Calculated properties

- bare NiSi(010), in the setting Pnma, whose b is the shortest axis, surface Si atom (bonded to 4 Ni and Si, and to Br of the adsorbate; 0.1 Å above the adsorbate-free surface's top heavy atom) beside reacted HBr (split into Br (on Si) and H (on Si)), coverage 0.89 per nm²: r2SCAN ΔSCF on r2SCAN+rVV10 geometries (remark: its lab check passed, but had no case like this; the thin slab distorts; the surface is metastable, as it has a lower form; other products may be lower) core-level Si 2p3/2 binding energy (from the Fermi level, calibrated to one measured line) 99.76 eV, core-level Si 2p3/2 binding-energy shift (relative to the substrate's own line) 0.19 eV, initial-state part of the Si 2p3/2 shift (relative to the substrate's own line) 0.14 eV, final-state (screening) part of the Si 2p3/2 shift (relative to the substrate's own line) 0.05 eV
- freestanding (011)-oriented HfO₂ thin film 8 cation layers thick, cut from the ferroelectric orthorhombic Pca2_1 phase, polar axis: c, adsorbate: O as peroxide, atoms added per face per cell: 3, cell area: 37 Å²: one-shot HSE06 on r2SCAN+rVV10 orbitals and geometries (remark: not checked against measurements) energy of the crystal that it was cut from relative to the bulk monoclinic (P21/c) phase 71.9 meV per cation
- H interstitial at SiO₂/4H-SiC interfaces on the two polar faces, 2.4 Å into the 4H-SiC from interface 2, the C face, (000-1), of 4H-SiC against SiO2, bonded to 1 C + 1 Si at charge +1, bonded to 1 C at charge -1, Fermi level at the VBM of 4H-SiC, against H2 molecules: HSE06 (remark: one site in one model; not checked against measurements) formation energy (charge +1) 0.16 eV, formation energy (charge 0) 0.52 eV, formation energy (charge -1) 2.60 eV
- the reactant complex of the gas-phase abstraction Pt(CH3)2(cod) + Cl → Pt(cyclo[CH2CH2CHCHCH2CHCHCH])(CH3)2 + HCl, doublet; cod: 1,5-cyclooctadiene: PBE0-D3(BJ)//ωB97X-D3(BJ) (remark: not checked against measurements) enthalpy at 298 K relative to the separated reactants -140.3 kJ/mol
- reaction Ti(CH3)2Cp2* → Ti(CH3)Cp2* + CH3* on Al-terminated Al3Ti(110): optB88-vdW//rev-vdW-DF2 (remark: this method puts whole depositions too far uphill) reaction energy (each species adsorbed separately) -0.34 eV
- CCH₂CH₂C on Ir(211): optB88-vdW//rev-vdW-DF2 (remark: the same calculation in rev-vdW-DF2 missed its lab check) formation energy (against CH4(g) and H2(g)) 2.64 eV
- reaction Ti(N(CH3)2)3Cp(NH)* → Ti(N(CH3)2)2Cp(NH)* + N(CH3)2* on N/Ti-terminated TiN(100): optB88-vdW//rev-vdW-DF2 (remark: the same calculation in rev-vdW-DF2 missed its lab check) activation barrier from the adsorbed reactant 0.02 eV
- amorphous oxide with a metal composition of In:Ga:Zn = 1:4:1, O atom (bonded to 2 Ga and 1 Zn; 3.04 Å from the defect) at an O vacancy holding two H (charge 0; as two H on metals; the missing O was bonded to 3 Ga; nearest metals Ga at 1.8 Å, Ga at 2.0 Å, Ga at 2.4 Å, Ga at 2.8 Å and Zn at 3.2 Å): HSE06 on r2SCAN geometries (remark: such values missed their lab check; a learned potential made the glass) quadrupole coupling C_Q of ¹⁷O 5.35 MHz